Simulation summary

Ta2N (tantalum heminitride) [P-3m1, trigonal] by PBEsol on rescaled r²SCAN geometries (remark: not checked against measurements) -> bulk ballistic conductance per area at 300 K (along [1-100]) 0.697 ×10¹⁵ S/m²